Calculated properties

1. α-cristobalite SiO₂(101) with 4.9 Q³ silanols/nm², O atom (in HMnO; bonded to H and Mn; accepting an H bond from O) of the adsorbed product of the step O-Mn(EtCp)* + H2O → O-Mn(OH)* + EtCpH (earlier: Mn(EtCp)2 binds at O-H and loses EtCp as EtCpH), coverage 0.61 × 10¹⁴ cm⁻²: r2SCAN ΔSCF on r2SCAN+rVV10 geometries (remark: not checked against measurements; the product may have lower forms) ΔEB(O 1s) relative to O bound to 2 H in H₂O(g) -2.32 eV, O 1s binding-energy shift excluding final-state relaxation, relative to O coordinated to 2 H in gaseous H₂O 0.10 eV, electronic relaxation part of the oxygen 1s XPS shift, referenced to O attached to 2 H in H₂O vapour -2.42 eV
2. monoclinic HfO2 (P21/c), S on O's site next to Sc on Hf's site, charge +3, on the O site with 3 Hf at 2.04 to 2.14 Å, atom: O with 1 S at 1.64 Å, 2 Hf at 2.15 to 2.32 Å and 1 Sc at 2.39 Å, 1.6 Å from the defect: r2SCAN ΔSCF (remark: such values missed their lab check) O 1s XPS chemical shift vs. the equivalent site in the defect-free crystal 2.52 eV, O 1s XPS chemical shift vs. the mean of all oxygen sites in the defect-free crystal 2.27 eV, initial-state term of ΔEB(O 1s) (defective minus perfect crystal, same site) 2.52 eV, screening contribution to the O 1s binding-energy shift with respect to the corresponding site in the pristine crystal 0.00 eV
3. amorphous In-Ga-Zn-O (In:Ga:Zn = 1:3:6), O atom (neighbours Zn at 1.86 Å (which has 3 O), Ga at 1.86 Å (4 O), Zn at 1.95 Å (4 O); 2.97 Å from the defect) at an O vacancy holding one H (charge +1; as H on metal; the missing O was bonded to 4 Zn; nearest metals Zn at 1.8 Å, Zn at 2.1 Å, Zn at 2.7 Å, Zn at 2.8 Å and Ga at 3.5 Å): LAK ΔSCF on r2SCAN geometries (remark: not checked against measurements; a learned potential made the glass; without the cell's charged background, about 0.2 eV higher per unit of positive charge) O 1s BE shift vs. mean O BE of the defect-free film 0.23 eV
4. monoclinic HfO₂(001) film on an amorphous SiO₂ substrate, O atom (bonded to 1 Si at 1.57 Å and 1 Hf at 1.96 Å with an angle of 158°; 4.3 Å from the defect's centre; 0.8 Å into the amorphous SiO2 from the interface) at interstitial H (charge -1; 0.5 Å into the amorphous SiO2 from the interface) in a stack: PBEsol ΔSCF on HSE06 geometries (remark: atoms' shifts narrowly missed their lab check; one small model of the interface; includes this model's interface dipole) O 1s binding energy shift with respect to the average peak position within the monoclinic HfO₂ without the defect -0.30 eV, initial-state O 1s binding-energy shift with respect to the mean peak position inside the monoclinic HfO₂ without the defect -1.20 eV, O 1s final-state shift relative to the mean line of the defect-free monoclinic HfO₂ interior 0.90 eV